Calculated properties

HSE run on CuBeGaSe3 (Cm) finished: calculated least direct gap = 1.79 eV, density = 5.16 g/cm³, energy above competing phases = 28 meV/atom
HSE run on Mg3Be2N3F (P21/m) finished: calculated least direct gap = 3.19 eV, density = 3.15 g/cm³, energy above competing phases = 68 meV/atom
r²SCAN run on NbOsSb (F-43m) finished: calculated least direct gap = 1.82 eV
HSE run on Cs2InBi (I41cd) finished: calculated least direct gap = 0.90 eV, calculated band gap with spin-orbit coupling = 0.84 eV